Simulation summary

| Formula | Case | Theory | Remark | C_Q(¹⁷O) [MHz] |
|---|---|---|---|---|
| a-InGaZnO$_{4}$ (cooling rate 270 K/ps) | O atom (bonded to 1 In and 2 Ga at 1.82 to 2.25 Å), defect-free, quenched sample 2 | HSE06 on r²SCAN geometries | such values missed their lab check; a learned potential made the glass | 4.86 |